DFT results

Crystal, Symmetry, System, Functional, Remark, Surface energy σ [J/m²]
CaCu2Zn9, No. 141, (310) slab, r2SCAN, -, 1.19
RbCuZrS3, No. 63, (010) slab, r2SCAN, -, 0.44
Y2HfO5, Cmcm, (023) surface, r2SCAN, -, 1.14
MoPd8, No. 139, (100) slab, r2SCAN, -, 1.89
Ti2Cr3Pt3, No. 47, (010) slab, r2SCAN, -, 2.20
Pd4TlAs3, Imm2, (100) surface, r2SCAN, -, 0.73
α-Cr5Al8, -, (10-11) slab, r2SCAN, -, 1.34
As4S3, No. 62, (101) slab, r²SCAN+rVV10, -, 0.15
MgPdAu4, C2/m, (100) surface, r2SCAN, -, 0.97
AgCuZnGeTe4, No. 82, (114) slab, r²SCAN+rVV10, may be polar, 0.54
Hf2Ta2Al3, No. 191, (0001) slab, r2SCAN, -, 2.30
CuGaGeS4, No. 82, (100) slab, r2SCAN, -, 0.72
AgIn2AsSe2, Cm, (001) surface, r²SCAN+rVV10, -, 0.51
Hf3Se, No. 63, (010) slab, r2SCAN, -, 1.38
L12 ScAl3, -, (221) slab, r2SCAN, -, 1.50
tetragonal Rb2KScF6, -, (112) slab, r2SCAN, -, 0.38
Ta2Ni3Ga, No. 194, (21-30) slab, r2SCAN, -, 2.57
Sc5Co, No. 63, (041) slab, r2SCAN, -, 1.21
PF5, No. 194, (21-30) slab, r²SCAN+rVV10, -, 0.11
BaGdZn2Ge2, No. 194, (0001) slab, r2SCAN, -, 0.89
NaCaYCdF8, No. 119, (213) slab, r2SCAN, -, 0.64
LaPdAu, No. 63, (010) slab, r2SCAN, -, 1.06
orthorhombic Mn2B, No. 70, (010) slab, r2SCAN, -, 2.59
BaAl(BO3)F2, No. 190, (10-12) slab, r2SCAN, -, 0.74